Relaxed structures from a DFT study of CCCHCHO adsorbed on Rh(100)

They can include metastable forms and reference structures, such as a clean host or a free molecule. Learned potentials proposed many of the starting structures, and made any amorphous part.

A slab (C4H2ORh80), relaxed in rev-vdW-DF2 with the first 48 atoms held:
87
Lattice="10.7803 0 0 0 10.7803 0 0 0 25" pbc="T T F"
Rh 0 0 6
Rh 2.695 0 6
Rh 5.39 0 6
Rh 8.085 0 6
Rh 0 2.695 6
Rh 2.695 2.695 6
Rh 5.39 2.695 6
Rh 8.085 2.695 6
Rh 0 5.39 6
Rh 2.695 5.39 6
Rh 5.39 5.39 6
Rh 8.085 5.39 6
Rh 0 8.085 6
Rh 2.695 8.085 6
Rh 5.39 8.085 6
Rh 8.085 8.085 6
Rh 1.347 1.347 7.906
Rh 4.043 1.347 7.906
Rh 6.738 1.347 7.906
Rh 9.433 1.347 7.906
Rh 1.347 4.043 7.906
Rh 4.043 4.043 7.906
Rh 6.738 4.043 7.906
Rh 9.433 4.043 7.906
Rh 1.347 6.738 7.906
Rh 4.043 6.738 7.906
Rh 6.738 6.738 7.906
Rh 9.433 6.738 7.906
Rh 1.347 9.433 7.906
Rh 4.043 9.433 7.906
Rh 6.738 9.433 7.906
Rh 9.433 9.433 7.906
Rh 0 0 9.811
Rh 2.695 0 9.811
Rh 5.39 0 9.811
Rh 8.085 0 9.811
Rh 0 2.695 9.811
Rh 2.695 2.695 9.811
Rh 5.39 2.695 9.811
Rh 8.085 2.695 9.811
Rh 0 5.39 9.811
Rh 2.695 5.39 9.811
Rh 5.39 5.39 9.811
Rh 8.085 5.39 9.811
Rh 0 8.085 9.811
Rh 2.695 8.085 9.811
Rh 5.39 8.085 9.811
Rh 8.085 8.085 9.811
Rh 4.043 1.345 11.729
Rh 9.433 1.347 11.732
Rh 1.352 1.351 11.721
Rh 6.733 1.351 11.721
Rh 1.333 4.049 11.749
Rh 4.043 4.04 11.721
Rh 6.752 4.049 11.749
Rh 9.433 4.03 11.748
Rh 1.338 6.724 11.74
Rh 4.042 6.741 11.732
Rh 6.747 6.724 11.74
Rh 9.433 6.717 11.72
Rh 1.359 9.443 11.721
Rh 4.043 9.435 11.737
Rh 6.726 9.443 11.721
Rh 9.433 9.436 11.697
Rh 0.015 2.674 13.55
Rh 8.07 2.674 13.55
Rh 2.697 8.084 13.549
Rh 5.388 8.084 13.549
Rh 0.005 0.003 13.64
Rh 2.696 0.007 13.553
Rh 5.389 0.007 13.553
Rh 8.08 0.003 13.64
Rh 2.7 2.691 13.553
Rh 5.386 2.691 13.553
Rh 0.053 5.379 13.624
Rh 2.714 5.387 13.555
Rh 5.371 5.387 13.555
Rh 8.032 5.379 13.623
Rh 0.017 8.068 13.595
Rh 8.068 8.068 13.594
C 9.433 9.618 14.601
C 9.431 8.356 15.154
O 9.432 5.405 15.274
C 9.431 6.203 16.33
C 9.43 7.578 16.337
H 9.431 5.667 17.289
H 9.429 8.081 17.308

A slab (C4H2ORh80), relaxed in rev-vdW-DF2 with the first 48 atoms held:
87
Lattice="10.7803 0 0 0 10.7803 0 0 0 25" pbc="T T F"
Rh 0 0 6
Rh 2.695 0 6
Rh 5.39 0 6
Rh 8.085 0 6
Rh 0 2.695 6
Rh 2.695 2.695 6
Rh 5.39 2.695 6
Rh 8.085 2.695 6
Rh 0 5.39 6
Rh 2.695 5.39 6
Rh 5.39 5.39 6
Rh 8.085 5.39 6
Rh 0 8.085 6
Rh 2.695 8.085 6
Rh 5.39 8.085 6
Rh 8.085 8.085 6
Rh 1.347 1.347 7.906
Rh 4.043 1.347 7.906
Rh 6.738 1.347 7.906
Rh 9.433 1.347 7.906
Rh 1.347 4.043 7.906
Rh 4.043 4.043 7.906
Rh 6.738 4.043 7.906
Rh 9.433 4.043 7.906
Rh 1.347 6.738 7.906
Rh 4.043 6.738 7.906
Rh 6.738 6.738 7.906
Rh 9.433 6.738 7.906
Rh 1.347 9.433 7.906
Rh 4.043 9.433 7.906
Rh 6.738 9.433 7.906
Rh 9.433 9.433 7.906
Rh 0 0 9.811
Rh 2.695 0 9.811
Rh 5.39 0 9.811
Rh 8.085 0 9.811
Rh 0 2.695 9.811
Rh 2.695 2.695 9.811
Rh 5.39 2.695 9.811
Rh 8.085 2.695 9.811
Rh 0 5.39 9.811
Rh 2.695 5.39 9.811
Rh 5.39 5.39 9.811
Rh 8.085 5.39 9.811
Rh 0 8.085 9.811
Rh 2.695 8.085 9.811
Rh 5.39 8.085 9.811
Rh 8.085 8.085 9.811
Rh 1.344 1.347 11.724
Rh 4.039 1.343 11.718
Rh 6.738 1.342 11.719
Rh 9.437 1.345 11.73
Rh 1.346 4.037 11.716
Rh 4.046 4.048 11.741
Rh 9.431 4.036 11.73
Rh 6.724 4.052 11.744
Rh 1.347 6.738 11.727
Rh 6.715 6.74 11.741
Rh 9.422 6.736 11.717
Rh 1.353 9.441 11.711
Rh 4.054 9.411 11.746
Rh 6.732 9.419 11.734
Rh 9.444 9.439 11.717
Rh 4.037 6.734 11.755
Rh 2.69 0.004 13.549
Rh 5.385 0.015 13.549
Rh 8.087 0 13.545
Rh 8.085 2.65 13.542
Rh 2.655 5.371 13.544
Rh 2.671 8.102 13.546
Rh 0.009 0.004 13.551
Rh 0.007 2.695 13.553
Rh 2.687 2.689 13.55
Rh 5.383 2.654 13.55
Rh 8.059 5.262 13.649
Rh 0.021 8.111 13.648
Rh 5.399 8.178 13.628
Rh 8.066 8.155 13.628
Rh 5.349 5.292 13.677
Rh 0.001 5.394 13.655
C 9.714 6.788 14.623
C 8.396 6.803 15.072
O 5.329 6.801 15.251
C 6.117 5.841 15.707
C 7.565 5.834 15.706
H 5.627 5.142 16.402
H 8.022 5.114 16.394

A slab (C4H2ORh80), relaxed in rev-vdW-DF2 with the first 48 atoms held:
87
Lattice="10.7803 0 0 0 10.7803 0 0 0 25" pbc="T T F"
Rh 0 0 6
Rh 2.695 0 6
Rh 5.39 0 6
Rh 8.085 0 6
Rh 0 2.695 6
Rh 2.695 2.695 6
Rh 5.39 2.695 6
Rh 8.085 2.695 6
Rh 0 5.39 6
Rh 2.695 5.39 6
Rh 5.39 5.39 6
Rh 8.085 5.39 6
Rh 0 8.085 6
Rh 2.695 8.085 6
Rh 5.39 8.085 6
Rh 8.085 8.085 6
Rh 1.347 1.347 7.906
Rh 4.043 1.347 7.906
Rh 6.738 1.347 7.906
Rh 9.433 1.347 7.906
Rh 1.347 4.043 7.906
Rh 4.043 4.043 7.906
Rh 6.738 4.043 7.906
Rh 9.433 4.043 7.906
Rh 1.347 6.738 7.906
Rh 4.043 6.738 7.906
Rh 6.738 6.738 7.906
Rh 9.433 6.738 7.906
Rh 1.347 9.433 7.906
Rh 4.043 9.433 7.906
Rh 6.738 9.433 7.906
Rh 9.433 9.433 7.906
Rh 0 0 9.811
Rh 2.695 0 9.811
Rh 5.39 0 9.811
Rh 8.085 0 9.811
Rh 0 2.695 9.811
Rh 2.695 2.695 9.811
Rh 5.39 2.695 9.811
Rh 8.085 2.695 9.811
Rh 0 5.39 9.811
Rh 2.695 5.39 9.811
Rh 5.39 5.39 9.811
Rh 8.085 5.39 9.811
Rh 0 8.085 9.811
Rh 2.695 8.085 9.811
Rh 5.39 8.085 9.811
Rh 8.085 8.085 9.811
Rh 1.343 1.348 11.727
Rh 4.04 1.347 11.722
Rh 6.736 1.342 11.724
Rh 9.437 1.349 11.732
Rh 1.347 4.041 11.723
Rh 4.043 4.045 11.737
Rh 6.735 4.041 11.73
Rh 9.437 4.037 11.73
Rh 1.347 6.736 11.733
Rh 6.718 6.739 11.727
Rh 9.428 6.738 11.71
Rh 1.352 9.435 11.721
Rh 6.722 9.421 11.743
Rh 9.445 9.441 11.716
Rh 4.038 6.735 11.75
Rh 4.048 9.418 11.754
Rh 8.082 0.001 13.543
Rh 8.082 2.661 13.542
Rh 0.005 0 13.553
Rh 2.687 0.007 13.551
Rh 5.382 0.026 13.555
Rh 0.007 2.694 13.556
Rh 2.692 2.698 13.551
Rh 5.383 2.688 13.554
Rh 8.063 5.287 13.623
Rh 2.681 5.376 13.553
Rh 5.401 5.393 13.634
Rh 2.663 8.098 13.556
Rh 5.379 8.112 13.637
Rh 8.07 8.155 13.623
Rh 0.009 5.387 13.657
Rh -0.001 8.095 13.653
C 9.65 6.745 14.618
C 8.347 6.788 15.088
O 5.524 7.498 15.537
C 7.364 5.909 15.63
C 5.928 6.234 15.615
H 5.285 5.577 16.232
H 7.671 5.101 16.305

A slab (C4H2ORh80), relaxed in rev-vdW-DF2 with the first 48 atoms held:
87
Lattice="10.7803 0 0 0 10.7803 0 0 0 25" pbc="T T F"
Rh 0 0 6
Rh 2.695 0 6
Rh 5.39 0 6
Rh 8.085 0 6
Rh 0 2.695 6
Rh 2.695 2.695 6
Rh 5.39 2.695 6
Rh 8.085 2.695 6
Rh 0 5.39 6
Rh 2.695 5.39 6
Rh 5.39 5.39 6
Rh 8.085 5.39 6
Rh 0 8.085 6
Rh 2.695 8.085 6
Rh 5.39 8.085 6
Rh 8.085 8.085 6
Rh 1.347 1.347 7.906
Rh 4.043 1.347 7.906
Rh 6.738 1.347 7.906
Rh 9.433 1.347 7.906
Rh 1.347 4.043 7.906
Rh 4.043 4.043 7.906
Rh 6.738 4.043 7.906
Rh 9.433 4.043 7.906
Rh 1.347 6.738 7.906
Rh 4.043 6.738 7.906
Rh 6.738 6.738 7.906
Rh 9.433 6.738 7.906
Rh 1.347 9.433 7.906
Rh 4.043 9.433 7.906
Rh 6.738 9.433 7.906
Rh 9.433 9.433 7.906
Rh 0 0 9.811
Rh 2.695 0 9.811
Rh 5.39 0 9.811
Rh 8.085 0 9.811
Rh 0 2.695 9.811
Rh 2.695 2.695 9.811
Rh 5.39 2.695 9.811
Rh 8.085 2.695 9.811
Rh 0 5.39 9.811
Rh 2.695 5.39 9.811
Rh 5.39 5.39 9.811
Rh 8.085 5.39 9.811
Rh 0 8.085 9.811
Rh 2.695 8.085 9.811
Rh 5.39 8.085 9.811
Rh 8.085 8.085 9.811
Rh 1.351 1.346 11.723
Rh 4.042 1.345 11.728
Rh 6.736 1.355 11.723
Rh 9.435 1.35 11.732
Rh 1.344 4.037 11.725
Rh 4.051 4.041 11.724
Rh 1.348 6.741 11.723
Rh 4.045 6.74 11.73
Rh 6.743 6.722 11.742
Rh 9.435 6.713 11.725
Rh 1.351 9.441 11.729
Rh 4.039 9.435 11.738
Rh 6.725 9.444 11.72
Rh 9.435 9.428 11.701
Rh 9.423 4.044 11.755
Rh 6.757 4.056 11.766
Rh 0.033 5.368 13.542
Rh 2.694 5.388 13.546
Rh 2.691 8.079 13.55
Rh 5.384 8.085 13.546
Rh 0.01 0.003 13.644
Rh 2.696 0.004 13.555
Rh 5.391 0.007 13.552
Rh 8.086 -0.001 13.634
Rh 0.016 2.683 13.553
Rh 2.697 2.695 13.552
Rh 5.387 2.686 13.553
Rh 8.081 2.669 13.556
Rh 5.369 5.389 13.559
Rh 0.004 8.056 13.64
Rh 8.059 8.065 13.576
Rh 8.098 5.396 13.684
C 9.459 9.593 14.577
C 9.258 8.37 15.19
O 8.301 5.541 15.7
C 9.304 7.648 16.387
C 8.837 6.341 16.551
H 9.714 8.136 17.276
H 8.916 5.914 17.565

A slab (C4H2ORh80), relaxed in rev-vdW-DF2 with the first 48 atoms held:
87
Lattice="10.7803 0 0 0 10.7803 0 0 0 25" pbc="T T F"
Rh 0 0 6
Rh 2.695 0 6
Rh 5.39 0 6
Rh 8.085 0 6
Rh 0 2.695 6
Rh 2.695 2.695 6
Rh 5.39 2.695 6
Rh 8.085 2.695 6
Rh 0 5.39 6
Rh 2.695 5.39 6
Rh 5.39 5.39 6
Rh 8.085 5.39 6
Rh 0 8.085 6
Rh 2.695 8.085 6
Rh 5.39 8.085 6
Rh 8.085 8.085 6
Rh 1.347 1.347 7.906
Rh 4.043 1.347 7.906
Rh 6.738 1.347 7.906
Rh 9.433 1.347 7.906
Rh 1.347 4.043 7.906
Rh 4.043 4.043 7.906
Rh 6.738 4.043 7.906
Rh 9.433 4.043 7.906
Rh 1.347 6.738 7.906
Rh 4.043 6.738 7.906
Rh 6.738 6.738 7.906
Rh 9.433 6.738 7.906
Rh 1.347 9.433 7.906
Rh 4.043 9.433 7.906
Rh 6.738 9.433 7.906
Rh 9.433 9.433 7.906
Rh 0 0 9.811
Rh 2.695 0 9.811
Rh 5.39 0 9.811
Rh 8.085 0 9.811
Rh 0 2.695 9.811
Rh 2.695 2.695 9.811
Rh 5.39 2.695 9.811
Rh 8.085 2.695 9.811
Rh 0 5.39 9.811
Rh 2.695 5.39 9.811
Rh 5.39 5.39 9.811
Rh 8.085 5.39 9.811
Rh 0 8.085 9.811
Rh 2.695 8.085 9.811
Rh 5.39 8.085 9.811
Rh 8.085 8.085 9.811
Rh 1.342 1.346 11.724
Rh 4.041 1.345 11.73
Rh 6.74 1.329 11.728
Rh 9.422 1.332 11.744
Rh 1.349 4.047 11.732
Rh 4.037 4.047 11.729
Rh 6.738 4.038 11.71
Rh 9.441 4.056 11.717
Rh 1.348 6.733 11.727
Rh 4.041 6.737 11.722
Rh 6.736 6.738 11.733
Rh 9.435 6.743 11.721
Rh 1.347 9.43 11.722
Rh 4.045 9.433 11.736
Rh 6.735 9.428 11.751
Rh 9.418 9.439 11.754
Rh 0.002 2.692 13.543
Rh 2.661 2.692 13.542
Rh 5.393 0.011 13.634
Rh 5.288 2.674 13.623
Rh 8.157 2.681 13.622
Rh 0 5.395 13.553
Rh 2.694 5.398 13.556
Rh 0.007 8.077 13.551
Rh 2.697 8.083 13.551
Rh 5.376 8.071 13.553
Rh 8.098 8.054 13.556
Rh 0.027 10.772 13.555
Rh 2.688 10.773 13.554
Rh 8.113 10.769 13.637
Rh 5.386 5.4 13.658
Rh 8.094 5.39 13.653
C 6.744 4.263 14.619
C 6.79 2.959 15.087
O 7.501 0.137 15.538
C 6.236 0.54 15.615
C 5.91 1.976 15.629
H 5.58 10.678 16.232
H 5.104 2.284 16.305
